We ran WC on a FeB-type titanium monosilicide(100) slab (13.1 Å film) and found that its WF is 2.95 eV. We ran revPBE on a sheet of TiWTe3S (remark: doubtful) and found that its WF is 4.70 eV. When a (10-10) film of PdTe2 (about 10 Å thick, with Se for the outermost Te) is calculated with LDA, the WF is 5.48 eV. When a CuO₂Sn(100) slab (No. 129) (7.6 Å film) is calculated with PBE, the WF is 4.58 eV. When a neutral Se vacancy (site 2 of 4) in a sheet of TaNbWSe4S2 (27-atom cell) is calculated with PBEsol, the WF is 5.16 eV. When an ordered Zr₁.₅Ti₀.₅N(010) slab (No. 38) (3.8 Å film) is calculated with r2SCAN, the WF is 3.50 eV. When the (110) facet of calcium hexaboride (CaB₆) (No. 221) (5.9 Å film) is calculated with rSCAN (remark: doubtful), the WF is 5.21 eV. In experiments on CaB6 (Pm-3m), the work function is 2.86 eV (thermionic emission). We ran PBEsol on a TaW(010) slab (No. 10) (20.4 Å film) and found that its WF is 4.82 eV. When the (11-20) surface of TiTaC2 (R-3m) (6.2 Å film) is calculated with PBEsol, the WF is 4.12 eV. When an atomically thin sheet of zirconium ditelluride (ZrTe₂) (No. 164) (1 layer) is calculated with r2SCAN+D3(BJ)+SOC, the WF is 4.89 eV. We ran rev-vdW-DF2 on a sheet of NbSnSe2Te2 (P2/m) (2 layers) and found that its WF is 5.39 eV. When a NbSi₄Ti(110) slab (No. 22) (8.3 Å film) is calculated with PBE, the WF is 3.97 eV.